Computed values

CuAgAu4Zn2 (R-3m) by r²SCAN → colour CIELAB (L*) 92, colour CIELAB (a*) 2, colour CIELAB (b*) 26, colour CIELAB (C*) 27
SrIn2As (Amm2) by r2SCAN+rVV10 → formation energy -0.6 eV per atom
LiCaN (Pnma) by r²SCAN → electron mass (along a) 0.30 m_e, electron mass (along c) 0.34 m_e, electron mass (along b) 0.37 m_e
TaNiS5 (Cmcm) by r2SCAN+rVV10 → absorption of a small sphere in water (400 to 700 nm) 19 μm²/μm³, absorption of a small sphere in water (700 to 1350 nm) 5.7 μm²/μm³
BaAg6Zn2 (P4/mmm) by r²SCAN → unscreened plasma energy of free electrons 5.45 eV, lowest plasmon 7.23 eV, plasmonic quality −ε1/ε2 at 633 nm 1.9, sunlight absorbed by an opaque piece 21 %, daylight through a 10 nm film 38 %, width of hyperbolic range 0.00 eV
Rh2CoGa (P4/mmm) by r²SCAN (remark: metallic, and in good metals electrons carry most of the heat) → bulk over shear modulus 2.51, longitudinal sound speed 5.62 km/s, transverse sound speed 2.87 km/s, mean sound speed 3.21 km/s, Debye temperature 404 K, minimum lattice thermal conductivity 1.1 W/(m K)
DyCo3Ga2 (P6/mmm) by r²SCAN → states at the Fermi level 0.56 per eV per atom
Ti2Ir5Si (Pbam) by r²SCAN → states at Fermi level with spin-orbit coupling 0.29 per eV per atom, cohesive energy with spin-orbit coupling 6.63 eV/atom
AgGeF5 (C2/c) by r²SCAN → volume 14 Å³ per atom
magnesium fluoride (MgF2) (Imma) by r²SCAN → elastic constant (C44) 2.2 GPa, elastic constant (C55) 22.1 GPa, elastic constant (C66) 11.9 GPa
C16H14N4O5 (P-1) by r2SCAN+rVV10 → electrons per atom (filled shells, N 2p) 3.4, band centre from the valence band top (filled shells, N 2p) -5.04 eV
Y5Ag2Te (I4/mcm) by r²SCAN → nearest neighbours (Y–Ag) 3.01 Å, nearest neighbours (Y–Te) 3.22 Å
Nb3Mo3SnSi (R3) by r²SCAN → mean Bader charge (Nb) 0.68 e, mean Bader charge (Mo) -0.16 e, mean Bader charge (Sn) -0.65 e, mean Bader charge (Si) -0.90 e
Cs2LiCdF6 (Fm-3m) by r²SCAN → magnetisation 0.071 T, spin polarisation at Fermi level -100 %
PdCu2 (C2/m) by r²SCAN → shear modulus 49.3 GPa, Young's modulus 135 GPa, Poisson ratio 0.37, density 10.2 g/cm³, hydrostatic bulk modulus 170 GPa, universal anisotropy index 2.5
BaRh (R-3m) by r2SCAN+rVV10 → states at the Fermi level per eV per atom of its element (Ba 5d) 0.50, states at the Fermi level per eV per atom of its element (Rh 4d) 1.42
Ni5ZnAl6 (Cmmm) by r²SCAN → electrons per atom (filled shells, Ni 3d) 9.0, band centre from the Fermi level (filled shells, Ni 3d) -2.44 eV, electrons per atom (filled shells, Zn 3d) 9.9, band centre from the Fermi level (filled shells, Zn 3d) -8.61 eV, electrons per atom (filled shells, Al 3p) 2.5, band centre from the Fermi level (filled shells, Al 3p) -4.68 eV
KCaGeBr5 (C2/c) by r2SCAN+rVV10 → volume 34 Å³ per atom
HfIr6Zn5 (Cmmm) by r²SCAN → absorption of a small sphere in water (400 to 700 nm) 15 μm²/μm³, absorption of a small sphere in water (700 to 1350 nm) 7.8 μm²/μm³
VAu2Zn (P4/mmm) by r²SCAN → calculated band gap 0.0 eV
Cu6Ga6Sn (Immm) by r²SCAN → interband ε2 (3 eV) 12, interband ε2 (5 eV) 5.9
Ti3VSb2(PO4)6 (R3) by r2SCAN+U → hole mass (along c) 16 m_e
MnCuP (Pnma) by r²SCAN → electrons per atom (filled shells, Mn 3d) 5.6, band centre from the Fermi level (filled shells, Mn 3d) -3.54 eV, electrons per atom (filled shells, Cu 3d) 9.7, band centre from the Fermi level (filled shells, Cu 3d) -4.10 eV, electrons per atom (filled shells, P 3p) 4.4, band centre from the Fermi level (filled shells, P 3p) -4.86 eV
PdPtCuAl (F-43m) by r²SCAN → reflectance (450 nm) 47 %, reflectance (550 nm) 57 %, reflectance (633 nm) 60 %, reflectance (650 nm) 61 %
La2AgBi4 (P-4m2) by r2SCAN+rVV10 → states at Fermi level with spin-orbit coupling 0.49 per eV per atom
C12H17NO4 (C2/c) by r2SCAN+rVV10 → field gradient Vzz (N) -0.24 ×10²¹ V/m², field gradient's asymmetry (N) 0.80, quadrupole coupling size (N) 0.116 MHz, highest NQR line (N) 0.110 MHz
C8H14N4S (P-1) by r2SCAN+rVV10 → electron density of states mass 13 m_e, effective density of conduction states at 300 K 1.2e+21 per cm³, distance to the next conduction band 0.00 eV, hole mass 6.6 m_e, hole density of states mass 9.3 m_e, effective density of valence states at 300 K 7.2e+20 per cm³
AgNi2AuO4 (P-6m2) by r2SCAN+U → site moments (Ag) -0.09 μB, site moments (Ni) 1.33 μB, site moments (Au) -0.14 μB
TaVIr2Ge2 (Pm) by r²SCAN → mean Bader basin volume (Ta) 14.0 Å³, mean Bader basin volume (V) 10.6 Å³, mean Bader basin volume (Ir) 22.6 Å³, mean Bader basin volume (Ge) 16.3 Å³
RbZn2In2F7 (R32) by r²SCAN → electrons per atom (filled shells, Rb 4p) 6.0, band centre from the valence band top (filled shells, Rb 4p) -10.64 eV, electrons per atom (filled shells, Zn 3d) 9.9, band centre from the valence band top (filled shells, Zn 3d) -6.22 eV, electrons per atom (filled shells, In 5s) 1.6, band centre from the valence band top (filled shells, In 5s) -2.57 eV
BiSb3S6 (P2_1/m) by r2SCAN+rVV10 → shear modulus 17.0 GPa, Young's modulus 43.9 GPa, Poisson ratio 0.29, density 5.10 g/cm³, hydrostatic bulk modulus 31.8 GPa, universal anisotropy index 1.8
CsKNpO4 (I4mm) by HSE → calculated band gap 3.5 eV